First-principles data

hexagonal Al₃RuSn₂Y₃ in P-62m / r2SCAN (remark: metallic, and in good metals electrons carry most of the heat) / electronic thermal conductivity at 300 K from the Wiedemann–Franz law (PBEsol): 11 W/m-K / K/μ: 1.47 / longitudinal acoustic velocity: 5.22 km/s / transverse wave speed cT: 3.12 km/s / mean sound speed: 3.45 km/s / Debye temperature: 367 K / minimum phonon thermal conductivity: 0.81 W/m-K
rhombohedral F₆PtZn in R-3 / r2SCAN / electron occupation of the 3d subshell per zinc atom: 9.9 / barycentre of the filled part of the Zn 3d band referenced to the valence band edge Ev: -3.80 eV / electron occupation of the 5d subshell per platinum atom: 7.4 / barycentre of the filled part of the Pt 5d band referenced to the valence band edge Ev: -3.15 eV / electron occupation of the 2p subshell per fluorine atom: 5.6 / barycentre of the filled part of the F 2p band referenced to the valence band edge Ev: -3.65 eV
BSCCO-2212 (BSCCO-2212) in Ccc2 / r2SCAN+U+rVV10 / shortest Cu–O bond length: 1.91 Å / shortest Bi–O bond length: 2.01 Å / shortest Ca–O bond length: 2.45 Å / shortest Sr–O bond length: 2.54 Å
rhombohedral AsNiO₂ in R-3m / r2SCAN / mean Ni spin magnetic moment including the spin polarization it induces: 1.71 Bohr magnetons
orthorhombic dialuminum trisulfide (Al₂S₃) in Fddd / r2SCAN / shortest Al–S bond length: 2.36 Å
monoclinic AgMnPd₄ in C2/m / r2SCAN / density of states at the Fermi level: 0.50 per eV per atom
rhombohedral Au₂PuZn in R-3m / r2SCAN / shortest Au–Zn bond length: 2.65 Å / shortest Pu–Au bond length: 3.00 Å
tetragonal Au₂Ba₅Zn in I4/mcm / r2SCAN (remark: metallic, and in good metals electrons carry most of the heat) / K/μ: 3.48 / longitudinal acoustic velocity: 2.15 km/s / transverse wave speed cT: 0.98 km/s / mean sound speed: 1.11 km/s / Debye temperature: 96 K / minimum phonon thermal conductivity: 0.20 W/m-K